Computed values

Q: What does r²SCAN+D3(BJ) give for BaBi2O4 (space group C2/m) (biaxially strained by +2.4% in the (100) plane, cell otherwise fixed) (remark: without LO-TO splitting)?
A: The highest-frequency Γ mode without LO–TO splitting is 668 cm-1.

Q: What does RPA@r²SCAN give for BaZnBiH (space group P3m1)?
A: The ΔHf is -0.69 eV/atom.

Task: estimate the DFT-LDA result for YNi4Ga (space group Cmmm).
Answer: calculated bandgap 0.00 eV

Q: What does r2SCAN meta-GGA give for SrCoSi (space group P4/nmm)?
A: The ρ(300 K) is 17.7 micro-ohm cm.

Q: What does PBEsol+SOC give for NiAlF6 (space group C2/m)?
A: The maximum local spin moment is 0.814 μ_B and the magnitude of the largest atomic orbital magnetic moment is 0.099 μ_B.

Task: estimate the HSE06 hybrid DFT result for Lu2Zr2O7 (space group C2/m).
Answer: calculated bandgap 5.82 eV

Task: estimate the r2SCAN meta-GGA result for CdZnHg2STe3 (space group Amm2) ((001) in-plane biaxial strain of -2.4%).
Answer: calculated bandgap 0.19 eV

Task: estimate the r²SCAN+D3(BJ) result for BaRhO6I (space group P312) (shear strain of +6.75% between the [11-20] and [0001] directions).
Answer: lowest zone-center optical phonon frequency (negative if imaginary) 60.98 cm-1, direction-averaged optical dielectric constant 4.326 and n∞ (orientational average) 2.080

Q: What does r2SCAN meta-GGA give for ordered Sc0.6In0.4N (space group I4/mmm)?
A: The ΔHf is -1.27 eV/atom.

Q: What does EAM (force field) give for W2Co3Al (space group Cmmm)?
A: The G_Hill is 46.26 GPa, the Young's modulus (Voigt–Reuss–Hill average) is 127.4 GPa, the isotropic Poisson ratio (VRH) is 0.377, the longitudinal sound velocity vl (polycrystalline) is 4.509 km s⁻¹, the polycrystalline transverse sound velocity is 2.004 km s⁻¹ and the θD from elastic constants is 281.2 K.

Q: What does MACE-MPA-0 (machine-learned potential) give for BaSrGe2O6 (space group Fm-3m)?
A: The lowest zone-center optical phonon frequency (negative if imaginary) is 95.34 cm-1.

Task: estimate the PET-MAD-S 1.6 (machine-learned potential) result for AgHg2Ga (space group R3m).
Answer: lowest zone-center optical phonon frequency (negative if imaginary) 30.72 cm-1

Task: estimate the MS2 result for MgZnIn (space group F-43m).
Answer: volume per atom 21.2 Å^3/atom

Task: estimate the PET-MAD-S 1.6 (machine-learned potential) result for ordered In0.4Al0.6P (space group I-4m2) (at 3 gigapascals) (remark: without LO-TO splitting).
Answer: highest-frequency Γ mode without LO–TO splitting 469 cm-1

Task: estimate the MACE-MPA-0 (machine-learned potential) result for CuAu-ordered In0.5Ga0.5P (-1% strain applied along the [001] axis).
Answer: volume per atom 23.7 Å^3/atom

Task: estimate the HSE06 hybrid DFT result for LaNi2Ge2 (space group I4/mmm) (remark: without LO-TO splitting).
Answer: highest-frequency Γ mode without LO–TO splitting 234 cm-1

Q: What does DFT (PBEsol) give for Ge3N2 (space group R-3m)?
A: The mean density of states in a window of roughly ±0.2 eV centred on EF is 0.290 states/eV per atom.

Q: What does HSE06 hybrid DFT give for Ga3AlAs3N (space group R3m)?
A: The calculated bandgap is 0.00 eV.

Q: What does r2SCAN meta-GGA give for ZnRh2Pt (space group I4/mmm)?
A: The product of resistivity and electron mean free path along the c direction is 18.31 10⁻¹⁶ Ω m².

Task: estimate the DFT-LDA result for Pt5GaP (space group P4/mmm) (uniaxial [110] strain of -4.5%, laterally clamped).
Answer: calculated bandgap 0.00 eV

Q: What does DFT (PBEsol) give for Y5Mg (space group P-6m2)?
A: The compression modulus is 40 GPa.

Task: estimate the DFT (PBEsol) result for NaPt2S3 (space group R-3m).
Answer: directionally averaged hole effective mass (harmonic mean) 1.252 mₑ, G_Hill 16.92 GPa, Young's modulus (Voigt–Reuss–Hill average) 44.44 GPa, C11 106.2 GPa and C12 37.01 GPa

Task: estimate the PBEsol on HSE06 bands + SOC result for InGa2AlAs4 (space group Amm2).
Answer: orientation-averaged electron mobility at 300 K 4815 cm²/Vs and hole mobility μh at 300 K (averaged over directions) 333.1 cm²/Vs

Q: What does HSE06 hybrid DFT give for Sr2TaNbF14 (space group Pm)?
A: The calculated bandgap is 6.93 eV.

Task: estimate the PET-OMat-S (machine-learned potential) result for Al7P2As2Sb3 (space group R3m).
Answer: C44 29.61 GPa, isotropic Poisson ratio (VRH) 0.265, empirical-model Hv 5.047 GPa, longitudinal sound velocity vl (polycrystalline) 5.407 km s⁻¹, polycrystalline transverse sound velocity 3.060 km s⁻¹ and θD from elastic constants 344.4 K

Q: What does DFT-LDA give for Sb2SeSTe (space group Cc) (remark: doubtful: it relaxed to a cell whose proportions differ from the given one's by over 8%)?
A: The compression modulus is 23 GPa.

Task: estimate the r2SCAN meta-GGA result for BeLiVO4 (space group I-4) (+2.25% biaxial strain in the (100) plane, other dimensions held).
Answer: total energy per atom referenced to zero strain 5.210 meV per atom and avg. in-plane stress (+ = tension) 3.243 GPa

Task: estimate the MACE-MPA-0 (machine-learned potential) result for Ge3Si11 (space group R3m).
Answer: ΔHf 0.01 eV/atom

Q: What does r2SCAN meta-GGA give for Ti3ZnAl2 (space group Cmmm)?
A: The mean density of states in a window of roughly ±0.2 eV centred on EF is 0.860 states/eV per atom, the unscreened plasma energy averaged over polarisation directions is 4.200 eV and the orientation-averaged ρλ product is 10.73 10⁻¹⁶ Ω m².

Task: estimate the HSE06 hybrid DFT result for LaPtAs (space group I41md) (remark: without LO-TO splitting).
Answer: highest-frequency Γ mode without LO–TO splitting 235 cm-1

Q: What does SevenNet-l3i5 (machine-learned potential) give for BaSbAs (space group P3m1) (remark: doubtful)?
A: The ΔHf is -0.68 eV/atom.

Q: What does r2SCAN meta-GGA give for ScNb2Zn (space group P4/mmm)?
A: The mean density of states in a window of roughly ±0.2 eV centred on EF is 1.083 states/eV per atom, the unscreened plasma energy averaged over polarisation directions is 4.841 eV, the Drude plasma frequency for light polarized in the basal plane is 5.300 eV, the intraband plasma energy for polarisation parallel to the c axis is 3.761 eV, the orientation-averaged ρλ product is 8.627 10⁻¹⁶ Ω m² and the (ρλ)_ab is 7.260 10⁻¹⁶ Ω m².